{"formula": "AlNbO4 (001)", "sg": "P2/c", "case": "4.9 Å film", "xc": "HSE06", "surface energy [J/m2]": 1.20}
{"formula": "NiAgCu2 (100)", "sg": "I4/mmm", "case": "9.3 Å film", "xc": "TM", "remark": "doubtful: it includes the strain energy of another functional's geometry", "surface energy [J/m2]": 1.95}
{"formula": "NbRuNiAl", "sg": "F-43m", "case": "(110) surface, 8.6 Å film", "xc": "r²SCAN", "surface energy [J/m2]": 2.01}
{"formula": "Sr2CaAg3", "sg": "P-3m1", "case": "(10-10) surface, 13.9 Å film", "xc": "HSE06", "remark": "doubtful: it includes the strain energy of another functional's geometry", "surface energy [J/m2]": 0.58}
{"formula": "CsYSnCl6", "sg": "P312", "case": "(11-20) surface, 14.3 Å film", "xc": "HSE06", "remark": "doubtful: it includes the strain energy of another functional's geometry", "surface energy [J/m2]": 0.15}
{"formula": "B5P2AsSb2 (100)", "sg": "C2", "case": "3.8 Å film", "xc": "SG4", "surface energy [J/m2]": 1.70}
{"formula": "La2RhSe (11-20)", "sg": "R-3m", "case": "4.1 Å film", "xc": "r²SCAN", "surface energy [J/m2]": 0.84}
{"formula": "TaW2Mo (110)", "sg": "Fm-3m", "case": "9.0 Å film", "xc": "HSE03+SOC", "remark": "doubtful: it includes the strain energy of another functional's geometry", "surface energy [J/m2]": 3.37}